crystal & space group & system & functional & result \\
\hline
LaMn$_2$Ge & R$\bar{3}$m, No. 166 & - & PW91 & D(E) averaged from about 0.4 eV below to about 0.4 eV above E$_F$ 0.896 states/eV per atom \\
PtNiSi$_2$ & Pmn2$_1$, No. 31 & (100)-oriented surface, slab thickness = 7.0 Å & DFT (PBE) & γ$_{surf}$ 1.57 J m-2 \\
Ge$_3$C & P$\bar{4}$m2, No. 115 & - & DFT (PBEsol) & density 5.667 g/cm3; mean NN distance 2.160 angstrom; average bond length from Ge to its 4 closest atoms 2.274 angstrom; average bond length from C to its 4 closest atoms 2.092 angstrom \\
Al4SiO8 & C2/m & (001) surface, 22.1 Å film & DFT-LDA & ionisation energy 6.94 eV \\
orthorhombic NaO$_4$Cl & - & neutral vacant Cl site, 36-atom simulation cell, with respect to the elemental phases & DFT (PBEsol) & E$_f$ 2.04 eV \\
PtPd$_2$NiGe$_4$ & Pm, No. 6 & As on the Ge site (next to 2 Ni, 3 Pd and 1 Pt), dopant: As, 25% & WC & D(E) averaged from about 0.4 eV below to about 0.4 eV above E$_F$ 0.389 states/eV per atom \\
HfSnO$_4$ & P2$_1$/c, No. 14 & (010)-oriented surface, slab thickness = 9.6 Å & SevenNet-l3i5 (machine-learned potential) & γ$_{surf}$ 1.21 J m-2 \\
Cs$_2$CuF$_6$ & Fm$\bar{3}$m, No. 225 & O on the F site, dopant: O, 16.7% & r2SCAN meta-GGA & total magnetization of the cell 0.788 μ_B; highest spin moment of any atom 0.448 μ_B \\
Sn$_3$N$_4$ & P31c, No. 159 & neutral vacant N site (site 3 of 4), 28-site supercell, μ_N at the N-rich limit & PET-OMat-S (machine-learned potential) & E$_f$ 0.86 eV \\
NaLaO$_2$ & R$\bar{3}$m, No. 166 & (11$\bar{2}$0)-oriented surface, slab thickness = 5.5 Å & PBE+D3 & ionisation energy 3.05 eV \\
M'-type YTaO$_4$ & - & (010)-oriented surface, slab thickness = 16.6 Å & DFT (PBEsol) & ionisation energy 7.58 eV \\
orthorhombic AgInS$_2$ & - & (010)-oriented surface, slab thickness = 8.2 Å & HSE06@PBE & EA 4.35 eV \\